PET-OMat-S (machine-learned potential) predicts that rock-salt AlAs has an enthalpy of formation of -0.19 eV atom⁻¹. Experimentally, AlAs (F-43m) has a formation enthalpy of -29 kcal/mol, or -0.629 eV/atom. MACE-MPA-0 (machine-learned potential) predicts that Li2LaCd (Fm-3m, No. 225) has an enthalpy of formation of -0.10 eV atom⁻¹. PBE+U gives LiTi2VF11 (C2/m, No. 12) an enthalpy of formation of -3.51 eV atom⁻¹. PBE predicts that a 2D form of PtMoS4 has an enthalpy of formation of -0.21 eV atom⁻¹. MACE-MPA-0 (machine-learned potential) predicts that ordered In0.5Ga0.5BN2 (Amm2, No. 38) has an enthalpy of formation of -0.23 eV atom⁻¹. PBE gives a 2D form of ZrSn2Te6 an enthalpy of formation of -0.33 eV atom⁻¹. PBE+D3(BJ) gives rock-salt KCl (Fm-3m) an enthalpy of formation of -2.29 eV atom⁻¹. In the lab, it shows a formation enthalpy of -436 kJ/mol, or -2.26 eV/atom (standard enthalpy). PBEsol+SOC predicts that zinc-blende WN (remark: doubtful: it includes the strain energy of another functional's geometry) has an enthalpy of formation of 0.09 eV atom⁻¹. In experiments on WN (δ, WC-type, P-6m2), the formation enthalpy is -24.5 kJ/mol, or -0.127 eV/atom (298 K). PBE predicts that ordered HgS0.25Se0.25Te0.5 (P3m1, No. 156) has an enthalpy of formation of -0.15 eV atom⁻¹. optB88-vdW predicts that ordered WS0.25Se1.75 (P3m1, No. 156) has an enthalpy of formation of -0.60 eV atom⁻¹. PBE predicts that TiMo2Ni9 (R3m, No. 160) (remark: doubtful: it includes the strain energy of another functional's geometry) has an enthalpy of formation of -0.16 eV atom⁻¹. SevenNet-l3i5+D3(BJ) (machine-learned potential) predicts that Sr2ZrSnO6 (P4mm, No. 99) has an enthalpy of formation of -2.80 eV atom⁻¹. SevenNet-0 (machine-learned potential) gives CsLiSO (P3m1, No. 156) an enthalpy of formation of -0.91 eV atom⁻¹. revPBE gives In3GaAl2N6 (Cm, No. 8) (remark: doubtful: it includes the strain energy of another functional's geometry) an enthalpy of formation of -0.22 eV atom⁻¹. PET-OMat-S (machine-learned potential) predicts that ordered YSc2.5Al0.5N4 (C222, No. 21) has an enthalpy of formation of -1.71 eV atom⁻¹. PBE+D3(BJ) gives CaSnO2 (P4mm, No. 99) an enthalpy of formation of -2.06 eV atom⁻¹.